Simulation summary

Calculations on monoclinic Tl2CaMn2Te4 (C2/m, no. 12) with r²SCAN yield a volume of 33.0 Å³ per atom.
With r²SCAN+D4, we obtain for C4H12Al2B12Cl12 (P21/c) (at 3 GPa) a computed smallest direct gap of 3.394 eV.